SrCaLaBiO$_{6}$ [Pc, no. 7], at 300 K by r2SCAN meta-GGA => frequency below which heat is carried (50%) 43 cm-1, frequency below which heat is carried (90%) 107 cm-1
CsCeTe$_{4}$ [P4/nbm, no. 125], at 300 K by r2SCAN+rVV10 => frequency below which heat is carried (50%) 27 cm-1, frequency below which heat is carried (90%) 65 cm-1